Calculated properties

* CdHgSSe (Pmm2): GGA-PBE lattice constant a 4.315 Å, lattice constant b 4.322 Å, lattice constant c 6.093 Å
* BiSbSeTe2 (R3m), sheet, 2 layers: PBE+D3(BJ) (remark: doubtful) electron affinity 4.14 eV
* TaMoS4 (P-3m1), P_S (site 1 of 4), site fraction 1/24: PET-OMAD-S (machine-learned potential) (remark: doubtful: it includes the strain energy of another functional's geometry) substitution energy 2.05 eV
* In4NPAs2(010) surface (Cm), film 10.3 angstroms in thickness: r2SCAN meta-GGA (remark: doubtful: it includes the strain energy of another functional's geometry) surface energy 0.54 J/m²
* Na2TaNbO6 (R-3), neutral Na_Nb, supercell of 40 atoms: SCAN net spin moment of the cell 4 μB, largest spin moment on one atom 0.406 μB
* InBP2(11-20) surface (R3m), film 3.7 angstroms in thickness: GGA-PBE surface energy 0.10 J/m²
* Sc2BiO4Br(101) surface (P4/mmm), film 10.8 angstroms in thickness: GGA-PBEsol ionization potential 5.60 eV
* TiNb2MoSi8 (C222), Ge_Si (next to 1 Mo, 3 Nb, 9 Si and 1 Ti), site fraction 1/16: PET-OMat-S (machine-learned potential) substitution energy 0.45 eV
* CuGaSeTe(010) surface (Cc), film 12.3 angstroms in thickness: GGA-PBEsol mean distance to the nearest neighbour 2.424 Å, distance between the film's outermost nuclei 10.84 Å, shortest distance between two atoms 2.324 Å
* WMo7N8 (Cm): GGA-PBE lattice constant a 9.985 Å, lattice constant b 5.742 Å, lattice constant c 5.673 Å
* Ti4Si3Ge (Fmmm): GGA-PBE lattice constant a 7.331 Å, lattice constant b 7.631 Å, lattice constant c 8.566 Å
* MoN (P6_3/mmc), W_Mo (site 1 of 2), site fraction 1/16: PET-OMat-S (machine-learned potential) substitution energy 0.16 eV
* Ge2BiSbTe5(010) surface (Cm), film 12.1 angstroms in thickness: GGA-PBEsol ionization potential 4.60 eV
* LiF(110) surface (Fm-3m), film 7.2 angstroms in thickness: GGA-PBE ionization potential 7.14 eV [expt.: LiF (Fm-3m): ionisation energy 12.3 eV (approximate; called work function, vacuum level to valence band top)]
* Pt2GeSi(100) surface (Pmn2_1), film 5.4 angstroms in thickness: revPBE (remark: doubtful: it includes the strain energy of another functional's geometry) surface energy 1.23 J/m²
* 2H-SnS2, sheet, 2-layer-thick film: optB88-vdW electron affinity 5.81 eV [expt.: SnS2 (P-3m1): electron affinity 4.24 eV]
* GaB5As6 (Cm): r2SCAN meta-GGA lattice constant a 13.04 Å, lattice constant b 3.457 Å, lattice constant c 8.332 Å, density 5.272 g/cm³, mean distance to the nearest neighbour 2.097 Å, β of the conventional cell 106.0 °
* alpha-PbO2-type SnO2 (Pbcn), (100) surface, 4.7 Å film: GGA-PBEsol surface energy 1.63 J/m²
* Al5PAs3Sb (P1): r2SCAN meta-GGA lattice constant a 4.053 Å, lattice constant b 5.730 Å, lattice constant c 10.73 Å
* B3As2Sb (Imm2), (100) surface, 5.2 Å film: revPBE (remark: doubtful: it includes the strain energy of another functional's geometry) surface energy 1.18 J/m²
* hcp Ru: GGA-PBE lattice constant a 2.721 Å, lattice constant c 4.289 Å [expt.: a = 2.7 Å (hex)]
* TaGe2(0001) surface (P6_222), film 6.7 angstroms in thickness: GGA-PBEsol density of states within about 0.2 eV of the Fermi level 0.940 states/eV per atom
* AgAl(11-20) surface (P-6m2), film 6.0 angstroms in thickness: PBE+D3(BJ) work function 4.06 eV
* Al4P2AsSb (Pmm2), S_As, site fraction 1/4: GGA-PBEsol lattice constant a 3.993 Å, lattice constant b 7.991 Å, lattice constant c 5.708 Å, mean distance from the doped site to its 4 nearest neighbours 2.445 Å, change in volume per atom -1.201 %